DFT results

According to RPBE//r2SCAN+rVV10, the reaction O-AlEt(OH)* + H2O → O-Al(OH)2* + C2H6 (co-reactant's ligand exchange; following O-H* + AlEt3 → O-AlEt2* + C2H6 and then O-AlEt2* + H2O → O-AlEt(OH)* + C2H6; the grafted Al is bonded to one O and one OH of the surface) on α-cristobalite SiO2(101) with a single-silanol density of 4.9 nm⁻² (slab area 1.63 nm² per cell) (remark: not checked against measurements; includes a rearrangement of the surface) has a reactant adsorption energy (negative if bound) of -0.81 eV.